{"formula": "Pb7ZnTe8", "sg": "Pmmm", "xc": "DFT (PBEsol)", "V/N [Å3/atom]": 32.1}
{"formula": "InGa2Al2P3Sb2", "sg": "Cm, No. 8", "xc": "MACE-MPA-0 (machine-learned potential)", "V/N [Å3/atom]": 24.8}
{"formula": "anti-Ruddlesden–Popper Ca4Bi2O", "xc": "hybrid DFT (HSE06)", "theoretical bandgap [eV]": 1.48}
{"formula": "zirconium titanium germanide ZrTiGe", "sg": "P-62m, No. 189", "xc": "BLYP", "remark": "doubtful: it includes the strain energy of another functional's geometry", "E_f [eV/atom]": -0.61}